Computed values

We ran PBEsol+U on ZnCdNi4O8 (F-43m) (remark: doubtful: it includes the strain energy of another functional's geometry) and found that its energy of mixing from ZnNi2O4 and CdNi2O4 in the Fd-3m structure is 20.30 meV/atom.